First-principles data

With transition-state theory on HSE06-D3(BJ)//r²SCAN+rVV10, we obtain for the etch step (*Si)3Si(OCH3) + HF(g) → (*Si)2SiF(OCH3) + *SiH (HF breaking the Si-Si back bond) on Si(111), with one H on each top Si atom (1.15 nm² cell) (remark: r2SCAN+rVV10 missed its lab check on barriers) a log base 10 of the number of barrier crossings per second per open site from the gas at 25 °C and 1 Torr of -24.7, a log base 10 of the number of barrier crossings per second per open site from the gas at 250 °C and 1 Torr of -12.9, a log base 10 of the number of barrier crossings per second per open site from the gas at 600 °C and 1 Torr of -6.4, a log10 of the rate constant in s⁻¹ for reaction from the adsorbed state at 25 °C of -21.4, a log10 of the rate constant in s⁻¹ for reaction from the adsorbed state at 250 °C of -6.9 and a log10 of the rate constant in s⁻¹ for reaction from the adsorbed state at 600 °C of 0.9.

Calculations on the substitutional Ru-Cl pair (both on Mo sites) in cubic Mo (Im-3m, cubic) (periodic simulation cell of 108 sites) with PBEsol on rescaled r²SCAN geometries (remark: the same calculation in r2SCAN missed its lab check on indium's pairs in Cu and Ag) yield an E_b of the most stable configuration found (E_b > 0 for attraction) of 0.327 eV.

With r²SCAN, we obtain for diffusion of the interstitial C along the coincidence interface of IrAl(110) with O-terminated α-quartz SiO2(0001) (10:6 coincidence cell, rotation angle 0°, SiO2 strained by 1.4% and -0.6%) (remark: this method missed its lab check; an idealized interface) a barrier height for diffusive migration along [001] of 2.71 eV, a barrier height for diffusive migration along [1-10] of 2.32 eV, a lowest activation energy for migration along the boundary minus that in the bulk of 2.10 eV and a migration barrier in the easiest direction minus the bulk's, plus the segregation energy of -2.88 eV.

With HSE, we obtain for a regular Hf atom (as a self-trapping site) near the interface of HfO2/SiO2 on Si(001) (model 2) (in HfO2 (amorphous), distance 5.0 Å to the first SiO2–HfO2 boundary, interface 2, site with 6-fold oxygen coordination) (remark: one site in one model; shallow levels aren't counted) a thermodynamically stable charge state across the entire band gap of Si of 0.00 e.

With r²SCAN+rVV10, we obtain for the reaction O-Fe(iPr-amd)* + H2S → O-Fe(SH)* + HiPr-amd (co-reactant's ligand exchange; following O-H* + Fe(iPr-amd)2 → O-Fe(iPr-amd)* + HiPr-amd; the grafted Fe is bonded to one O and one OH of the surface; iPr-amd = N,N'-diisopropylacetamidinato) on α-cristobalite SiO2(101) with 4.9 single silanols per nm² (1.63 nm² cell) a r(Fe-S), bond formed, in the product geometry of 2.23 Å.

With PBE0-D3(BJ)/SMD//B3LYP-D4 with 12 explicit outer waters, we obtain for the electrode reaction [TiF6]²⁻ + e⁻ ⇄ [TiF6]³⁻ (aqueous) (remark: the method's mean absolute error on like measurements is 0.19 V) a standard electrode potential relative to the standard hydrogen electrode (SHE) of -0.74 V.

With r²SCAN, we obtain for an O atom (bonded to 4 In; to 4 In and 1 Zn without the defect; 3.78 Å from the defect) at an O vacancy holding two H (charge +2; as one H on metal and a hydroxyl; the missing O was bonded to 1 In and 2 Zn; nearest metals Zn at 1.9 Å, Zn at 2.0 Å, In at 2.1 Å, In at 3.3 Å and Ga at 3.4 Å) in amorphous InGaZnO_x (In/Ga/Zn molar ratio 3/1/2) (remark: such values missed their lab check; a learned potential made the glass) a C_Q (e²qQ/h) of ¹⁷O of -2.36 MHz and a η_Q of 0.44.

With rev-vdW-DF2, we obtain for the elementary step CH3CH2OH* → CH3CH2O* + H* on EtCp-covered Rh(111) (1.9 EtCp nm⁻²) (A = 1.57 nm²) (remark: this method missed its lab check on clean surfaces' barriers; it binds differently on the clean surface; the clean surface's cell may differ in width) a ΔΔE_TS (covered − clean, each vs. gas phase) of 0.00 eV.

Calculations on a Mo atom (bonded to 2 O and 2 Cl, and to O of the surface) of intact adsorbed MoO2Cl2 on clean bixbyite Y2O3(111) surface (θ = 0.52 nm⁻²) with r²SCAN+rVV10 (remark: partly dissociated, with a bond stretched by over 18%; at best metastable, as a reacted form is lower) yield a length of the shortest molybdenum–oxygen bond of 1.67 Å, a longest Mo–O bond of 1.74 Å, a length of the shortest molybdenum–chlorine bond of 2.42 Å, a longest Mo–Cl bond of 2.67 Å, a bond length between adsorbate Mo and surface O of 1.84 Å and a height h above the top non-H atom of the adsorbate-free slab of 1.5 Å.

With binary-encounter-Bethe (BEB) theory on G0W0 levels//ωB97X-D3(BJ), we obtain for gaseous In(OMe)3 (name: trimethoxoindium) (remark: not checked against measurements) a total electron impact ionisation cross-section at 100 eV of 18.8 Å², a total electron impact ionisation cross-section at 200 eV of 15.7 Å², a total electron impact ionisation cross-section at 500 eV of 9.62 Å² and a total electron impact ionisation cross-section at 1000 eV of 5.95 Å².

Calculations on a surface Hf atom (bonded to 6 O, and to Co of the adsorbate; 1.1 Å below the adsorbate-free surface's top heavy atom) beside intact adsorbed CoCp(CO)2 on clean m-HfO2(001) (θ = 0.95 nm⁻²) with r²SCAN on r²SCAN+rVV10 geometries (remark: the surface is metastable, as it has a lower form; a bond of the surface opens; less sure, as electrons probably drifted into a level that the hole pulls down) yield a Bader atomic charge q(Hf) in the core-hole final state, hole charge counted of 2.52 e.

With PBEsol ΔSCF on HSE06 geometries, we obtain for an Al atom (bonded to 3 N at 1.88 to 1.90 Å; 1.9 Å from the defect's centre; 3.6 Å into the Al0.25Ga0.75N from the interface at the N face (000-1) of GaN) at an N vacancy (charge 0; spin moment 1 μB; 4.1 Å into the Al0.25Ga0.75N from the interface at the N face (000-1) of GaN) in a stack of fully strained Al0.25Ga0.75N epilayer on GaN(0001) (remark: atoms' shifts narrowly missed their lab check; one small model of the interface; the alloy is an ordered stand-in; the frozen core made Al's shifts 12% off in test molecules) an Al 2p binding-energy shift excluding final-state screening, vs. the same atom with no defect of 0.64 eV.

Calculations on an NbOI2-type monolayer of NbOFCl (Cl and F on alternate bridges, with the metals paired across Cl) (relaxed from a polar start) with DFT-LDA (remark: the same calculation in r2SCAN+rVV10 missed its lab check; it has no polar well; another form is lower than the polar one) yield a polar displacement of the metals along the metal-oxygen chain axis of 0.025 Å.

With ωB97M-V/SMD//B3LYP-D4, we obtain for B–N bond rupture of B(NH2)(OH)–NHB(NH2)2, a boron nitride cluster model, by water-solvated H3PO4 (plus 3 explicit H2O, etchant conc. 1 M, proceeding associatively) (remark: this method missed its lab check) an electronic energy of the pre-reaction complex with respect to the separated reactants of -72.7 kJ/mol, an E_el(TS1) − E_el(separated reactants) for B–O bond formation with H transfer of -60.2 kJ/mol, an electronic energy of the first intermediate (adduct) relative to the separated reactants of -113.8 kJ/mol, a ΔE_elec of transition state TS2 (2-fold H transfer) vs. separated reactants of -73.3 kJ/mol, a relative electronic energy of the second intermediate (adduct, separated reactants set to zero) of -127.1 kJ/mol and an E_elec(TS3, B–N cleavage) − ΣE_elec(isolated reactants) of -70.4 kJ/mol.

Calculations on the Mg(Al)–Si(Al) complex in rhombohedral perovskite AlLaO3 (lowest-energy configuration for each charge state) with DD-r²SCAN (remark: not checked against measurements) yield an ε(1+/0) − E_v of 0.60 eV.

With HSE06 on r²SCAN geometries, we obtain for an O atom (bonded to 4 Ga; to 3 Ga without the defect; 2.53 Å from the defect) at an O vacancy holding two H (charge 0; as two H on metals; the missing O was bonded to 3 Ga; nearest metals Ga at 1.8 Å, Ga at 2.1 Å, Ga at 2.2 Å, Ga at 3.1 Å and Zn at 3.4 Å) in amorphous Ga-Zn mixed oxide with a molar Ga-to-Zn ratio of 5:1 (remark: such values missed their lab check; a learned potential made the glass; the sign means little, as η is near 1) a C_Q (e²qQ/h) of ¹⁷O of -1.66 MHz.

Calculations on the band of the O-H stretch of OH bonded to Ga (one mode per cell) at the reacting site after the step O-SiH2(NEt2)* + H2O → O-SiH2(OH)* + HNEt2 (earlier: SiH2(NEt2)2 binds at O-H and loses NEt2 as HNEt2) on amorphous InGaZnO4 surface with 6.9 OH groups per nm² (simulation cell of 1.2 nm²) with GGA-PBEsol (remark: not checked against measurements; one small patch, and a learned potential made the glass; the product may have lower forms; rough, from few k-points) yield an in-plane IR intensity per cell (x + y) of 75 km/mol.

Calculations on the MoO2Cl2/ZrN(100) adsorption system with a bare substrate (molecularly adsorbed at 0.73 per nm²) with r²SCAN+rVV10 yield a Q_Bader(adsorbate), net of -2.00 e and a ΔWF on adsorption of 1.32 eV.

Calculations on the Rh(i) defect in 4H-CSi (P63mc, hexagonal) (4H polytype, charge +3, atom: Rh with 6 C at 2.16 to 2.20 Å and 6 Si at 2.18 to 2.67 Å, part of the defect) with PBEsol ΔSCF on r²SCAN geometries (remark: such values missed their lab check, which had only other elements; less sure, as charge may have moved towards the hole) yield a Rh 3d XPS chemical shift vs. interstitial Rh (q = -1) of 3.86 eV.

With HSE, we obtain for Nb on Si's site in GeSi3 (P-4m2) (an ordered alloy, on the 2g site with 2 Si + 2 Ge neighbours at a mean 2.38 Å) a distance of the Nb atom from the lattice site, charge 0 of 0.01 Å.

With r²SCAN+rVV10, we obtain for the reaction Mg-O + HF → Mg-F + H-O of one molecule with one Mg-O bond in non-crystalline CaMgSi2O6 (at one 1.92 Å bond picked for a low transition state, with the attacked Mg bonded to 5 O, and the leaving O to 1 Si, 1 Mg and 1 Ca at angles of 119° and 131° to the bond) (remark: a learned potential made the glass; the molecule falls apart with no barrier; the attacked bond doesn't fully break) a calculated product-state energy gap of the cell at the Gamma point of 4.71 eV.

Calculations on an In atom (bonded to 5 O at 2.08 to 2.16 Å) in amorphous In-Ga mixed oxide with a molar In-to-Ga ratio of 2:1 (pristine structure from quench run 7) with HSE06 on r²SCAN geometries (remark: such values missed their lab check, which had only other elements; a learned potential made the glass) yield a ¹¹⁵In quadrupolar coupling constant C_Q of 123 MHz.

Calculations on a 2-atom Mg cluster on bare β-Si3N4(0001) (lowest form found, unreacted with the surface) with rev-vdW-DF2 (remark: the same calculation in r2SCAN+rVV10 missed its lab check; a cluster changed between flat and heaped in this method; the surface is metastable, as it has a lower form) yield an energy per atom relative to the bulk metal of -1.57 eV and an E_bind per atom, free-atom reference (positive = stable) of 2.95 eV.

Calculations on interstitial C in galena (PbS) (Fm-3m) with r²SCAN+rVV10 (remark: this charge state isn't settled) yield a Bader charge on C for defect charge state q = 0 of -0.83 e.